Simulation summary

formula  symmetry  method  result
NaCo(CO3)2  R-3  r2SCAN+U  mean voltage with Li down to 1.5 V 2.97 V; capacity for Li down to 1.5 V 398 mAh/g; change of volume with Li down to 1.5 V 38 %; share of the capacity that fully reducing Co could supply 100 %
Fe$_{2}$P$_{3}$O$_{10}$Cl  C2  r2SCAN meta-GGA  mean voltage with Li down to 1.5 V 2.73 V; capacity for Li down to 1.5 V 569 mAh/g; change of volume with Li down to 1.5 V -1 %; share of the capacity that fully reducing Fe could supply 71 %
nickel phosphate  P2$_{1}$/c  r2SCAN+U  mean voltage with Li down to 1.5 V 2.77 V; capacity for Li down to 1.5 V 439 mAh/g; change of volume with Li down to 1.5 V 20 %; share of the capacity that fully reducing Ni could supply 100 %
SnPO3Cl3  P-1  r2SCAN meta-GGA  mean voltage with Li down to 1.5 V 2.74 V; capacity for Li down to 1.5 V 463 mAh/g; change of volume with Li down to 1.5 V 15 %; share of the capacity that fully reducing Sn could supply 76 %